compound; symmetry; system; functional; mean Br NN distance [Å]
triclinic ZrBr2Cl2; P-1; (1,1) superlattice; PBE+D3(BJ); 2.563